fcc Ag (-1.5% biaxial strain parallel to (001)) was studied in PBEsol, where its longest Ag–X distance (X = first-shell neighbor) equals 2.879 Å.